DFT results

Formula  Case  Theory  Remark  Result
Si–N bond cleavage in Si(NH$_2$)$_3$-N(SiH$_3$)$_2$ (silicon nitride cluster model) via acid hydrolysis with aqueous H$_3$O⁺  3 further explicit waters, etchant at 1 mol/L, associative path  PBE0-D3(BJ)/SMD//B3LYP-D4  this method missed its lab check; in ωB97M-V/SMD it lies below a neighboring minimum, so is no barrier from that side  TS4 Gibbs energy ΔG referenced to the separate reactants at 25 °C (transfer of hydrogen) -26.5 kJ/mol
aqueous cleavage of the Si-F bond of SiF3-F by HO2⁻ (keeping its O-O bond)  3 further explicit waters, etchant at 1 mol/L, associative path  r2SCAN-D4/SMD//B3LYP-D4  this method missed its lab check  Gibbs energy of the fourth transition state relative to the separated reactants (Si-F breaks and 3 H transfers, 25 °C) -36.9 kJ/mol; ΔG of the product complex vs. separated reactants (25 °C) -60.2 kJ/mol
aqueous Si-O bond rupture in the SiF$_3$-OSi(NH$_2$)$_3$ cluster model of Si oxynitride with F⁻ as the etching species  3 further explicit waters, etchant at 1 mol/L, associative path  r2SCAN-D4/SMD//B3LYP-D4  this method missed its lab check  fourth transition-state free energy with respect to infinitely separated reactants (silicon–oxygen bond cleavage, 25 °C) 9.2 kJ/mol; ΔG of the product complex vs. separated reactants (25 °C) -25.0 kJ/mol
Si-O bond breaking by acid hydrolysis (H$_3$O⁺, aqueous) in the Si(OH)F$_2$-OSiH$_3$ cluster model of SiO$_2$  3 further explicit waters, etchant at 1 mol/L, associative path  ωB97M-V/SMD//B3LYP-D4  this method missed its lab check; probably too high, as the hydronium must stay beside the bond  ΔG(separated reactants → TS4) at 25 °C (H transfer with Si–O bond breaking) 70.6 kJ/mol; ΔG of the product complex vs. separated reactants (25 °C) 52.9 kJ/mol
the aqueous cleavage of the Si-N bond of Si(NH2)2(OH)-NHSiH3 (a cluster model of silicon nitride) by two HF  3 further explicit waters, etchant at 1 mol/L, its parts already together, associative path  PBE0-D3(BJ)/SMD//B3LYP-D4  this method missed its lab check; in ωB97M-V/SMD it lies below a neighboring minimum, so is no barrier from that side  TS4 Gibbs energy ΔG referenced to the separate reactants at 25 °C (transfer of hydrogen) -65.4 kJ/mol
reaction in which H$_2$O$_2$ in water oxidizes the indium–phosphorus bond of the InP model cluster In(OH)$_2$(H$_2$O)-PH$_2$  3 further explicit waters, etchant at 1 mol/L, multistep oxidation  DLPNO-CCSD(T)/CBS//B3LYP-D4 plus ωB97M-V/SMD solvation  this method missed its lab check; includes the metal's uptake of water; the metal may hold too few waters  G$_{rel}$ (TS4, In-O formation, 25 °C, zero at separated reactants) -306.4 kJ/mol; Gibbs energy of the fourth intermediate relative to the separated reactants (with the bond whole and a new group other than water on the metal after the oxidant has split, 25 °C) -329.7 kJ/mol; Gibbs free energy of the fifth transition state (2 H transfers) relative to the separated reactants at 25 °C -288.9 kJ/mol; Gibbs energy of the fifth intermediate relative to the separated reactants (with the bond whole and a new group other than water on the metal after the oxidant has split, 25 °C) -298.1 kJ/mol; ΔG(TS6, In–P cleavage) vs. separated reactants at 25 °C -276.9 kJ/mol; ΔG of the product complex vs. separated reactants (25 °C) -346.1 kJ/mol
hydrolytic Si–N scission by liquid H2O in a Si(OH)$_2$F-NHSiH$_3$ cluster representing silicon nitride  3 further explicit waters, in pure water, associative path  ωB97M-V/C-PCM//B3LYP-D4  this method missed its lab check  fourth transition-state free energy with respect to infinitely separated reactants (silicon–nitrogen bond cleavage, 25 °C) 12.4 kJ/mol; ΔG of the product complex vs. separated reactants (25 °C) -13.0 kJ/mol
aqueous cleavage of the Si-Si bond of SiH(OSiH3)2-SiH3 (a cluster model of silicon's native oxide) by F⁻  3 further explicit waters, etchant at 1 mol/L, associative path  ωB97M-V/C-PCM//B3LYP-D4  this method missed its lab check  TS4 Gibbs energy ΔG referenced to the separate reactants at 25 °C (transfer of hydrogen) 39.3 kJ/mol; ΔG of the product complex vs. separated reactants (25 °C) -98.9 kJ/mol
attack by two HF(aq) on the SiN_x model cluster Si(NH$_2$)$_3$-NHSiH$_3$ with rupture of the Si–N bond  3 further explicit waters, etchant at 1 mol/L, its parts already together, associative path  r2SCAN-D4/SMD//B3LYP-D4  this method missed its lab check; in ωB97M-V/SMD it lies below a neighboring minimum, so is no barrier from that side  TS4 Gibbs energy ΔG referenced to the separate reactants at 25 °C (transfer of hydrogen) -77.4 kJ/mol
aqueous Si(NH$_2$)$_2$(OH)-OSiH$_3$ + H$_3$PO$_4$ reaction (Si–O cleavage, silicon oxynitride cluster model)  3 further explicit waters, etchant at 1 mol/L, associative path  r2SCAN-D4/SMD//B3LYP-D4  this method missed its lab check; in ωB97M-V/SMD it lies below a neighboring minimum, so is no barrier from that side  ΔG‡ of TS4 measured from the separated reactants at 25 °C (step with 2 H transfers) -18.0 kJ/mol
HF-mediated Si–N bond breaking with H$_3$O⁺ participation in the Si(NH$_2$)$_2$(OH)-N(SiH$_3$)$_2$ cluster model of SiN_x in aqueous media  3 further explicit waters, etchant at 1 mol/L, its parts already together, associative path  PBE0-D3(BJ)/SMD//B3LYP-D4  this method missed its lab check; in ωB97M-V/SMD it lies below a neighboring minimum, so is no barrier from that side  TS4 Gibbs energy ΔG referenced to the separate reactants at 25 °C (transfer of hydrogen) -84.4 kJ/mol
Si nitride Si-N bond cleavage by F⁻ (Si(NH$_2$)$_2$F-NHSiH$_3$ cluster, water as solvent)  4 further explicit waters, etchant at 1 mol/L, associative path  ωB97M-V/SMD//B3LYP-D4  this method missed its lab check; in ωB97M-V/SMD it lies below a neighboring minimum, so is no barrier from that side  TS4 Gibbs energy ΔG referenced to the separate reactants at 25 °C (transfer of hydrogen) 39.3 kJ/mol
Si–O bond cleavage in SiF$_3$-OH by H2O in the aqueous phase  3 further explicit waters, in pure water, associative path  DLPNO-CCSD(T)/CBS//B3LYP-D4 plus ωB97M-V/SMD solvation  this method missed its lab check  fourth transition-state free energy with respect to infinitely separated reactants (silicon–oxygen bond cleavage, 25 °C) 25.9 kJ/mol; ΔG of the product complex vs. separated reactants (25 °C) 21.4 kJ/mol
the aqueous cleavage of the Si-N bond of SiF3-N(SiH3)2 (a cluster model of silicon nitride) by F⁻ with NH4⁺  3 further explicit waters, etchant at 1 mol/L, its parts already together, associative path  LC-ωPBE-D3(BJ)/SMD//B3LYP-D4  this method missed its lab check  ΔG‡ of TS4 measured from the separated reactants at 25 °C (step with 2 H transfers) -5.3 kJ/mol; G$_{rel}$ of the 4th intermediate (adduct, 25 °C, separated reactants as reference) -32.8 kJ/mol; Gibbs energy change from the separated reactants to the fifth transition state (Si–N bond rupture) at 25 °C -24.9 kJ/mol; ΔG of the product complex vs. separated reactants (25 °C) -45.7 kJ/mol
aqueous cleavage of the Si-O bond of Si(OSi(OH)3)2F-OSi(OH)3 (a cluster model of SiO2) by water  3 further explicit waters, in pure water, associative path  r2SCAN-D4/SMD//B3LYP-D4  this method missed its lab check  fourth transition-state free energy with respect to infinitely separated reactants (silicon–oxygen bond cleavage, 25 °C) 47.1 kJ/mol; ΔG of the product complex vs. separated reactants (25 °C) 7.7 kJ/mol
aqueous Si-O scission with HF$_2$⁻ as the etching species (SiF$_3$-OSi(OH)$_3$ cluster for SiO$_2$)  3 further explicit waters, etchant at 1 mol/L, associative path  DLPNO-CCSD(T)/CBS//B3LYP-D4 plus ωB97M-V/SMD solvation  this method missed its lab check  fourth transition-state free energy with respect to infinitely separated reactants (silicon–oxygen bond cleavage, 25 °C) -25.6 kJ/mol; ΔG of the product complex vs. separated reactants (25 °C) -49.6 kJ/mol